Calculated properties

rev-vdW-DF2 run on CH3NC(CH2)NCH3 adsorbed on Si-terminated CoSi2(111) precovered with 16.1 Si per nm², 1.12 nm² cell finished: shortest adsorbate-to-substrate C–Si bond distance = 2.03 Å, shortest adsorbate-to-substrate N–Si bond distance = 1.81 Å, d_C–C of the adsorbed species = 1.46 Å, longest C–N bond in the adsorbed species = 1.48 Å
rev-vdW-DF2 run on CH3CH adsorbate on a Mo/Si-terminated (110) slab of tetragonal MoSi2 finished: shortest adsorbate-to-substrate C–Si bond distance = 1.94 Å, shortest adsorbate-to-substrate C–Mo bond distance = 2.44 Å, shortest adsorbate-to-substrate H–Mo bond distance = 1.94 Å, longest C–H bond in the adsorbed species = 1.20 Å, d_C–C of the adsorbed species = 1.53 Å